Compound	Space group	System	Method	Remark	Heat of formation [eV per atom]
CrW4V5	P4/mmm	-	DFT-HSE06	doubtful: it includes the strain energy of another functional's geometry	0.0
Bi2Sr2Ba2S	I4/mmm	-	DFT-r2SCAN	-	-1.5
ordered ZrSn0.25Si0.25Ge0.5	Cm	-	DFT-PBEsol	-	-0.8
ordered AgTe0.25Se0.25S1.5	P1	-	TPSS	doubtful: it includes the strain energy of another functional's geometry	0.1
SnTiHfS6	Cm	-	PET-OMat-S+D3(BJ) (machine-learned potential)	-	-1.2
RhRb4O4	C2/m	-	DFT-PBEsol	-	-1.2
Cd2Sr3P4	C2/m	-	r²SCAN-L	doubtful: it includes the strain energy of another functional's geometry	-0.9
RbLiH2Br2Cl2	C2	-	PET-MAD-S 1.6 (machine-learned potential)	-	-1.3
KTlS	Pnma	-	WC	doubtful: it includes the strain energy of another functional's geometry	-0.7
Ni4Pt8VTa3	I222	-	DFT-PBEsol	-	-0.6
Hf3TiNi2Si4	Amm2	-	DFT-r2SCAN	-	-0.8
ordered ZrNbFe2As0.5P1.5	Pm	-	DFT-HSE06	doubtful: it includes the strain energy of another functional's geometry	-0.6
PtSSe	R-3m	sheet, 1 layer	optB88-vdW	-	-0.3
ordered ZnSiP1.5Sb0.5	C2	-	DFT-PBEsol	-	-0.2
LaCuS2	Pnma	-	r²SCAN+SOC	doubtful: it includes the strain energy of another functional's geometry	-1.6
CoCaBaN2	C2/m	-	DFT-PBEsol	-	-0.6
Pb6Sn4S6TeSe3	Cm	-	PET-MAD-S 1.6 (machine-learned potential)	-	-0.6
Sn3CeS8	Pm-3m	-	SevenNet-0 (machine-learned potential)	-	-0.5
ordered Mg2PdGa0.5Al0.5	P-6m2	-	DFT-r2SCAN	-	-0.5
NiPdLa2Sb2	P-6m2	-	PET-OMat-S (machine-learned potential)	-	-1.0
In5Zn2Zr3Hf	Pm	-	PET-OMat-S (machine-learned potential)	-	-0.3
ZrCa2O4	Pbam	-	WC	doubtful: it includes the strain energy of another functional's geometry	-3.4
half-Heusler BiNiZr	-	-	DFT-r2SCAN	-	-0.4
Pb5SnSeTeS4	Pm	-	PET-OMat-S (machine-learned potential)	-	-0.5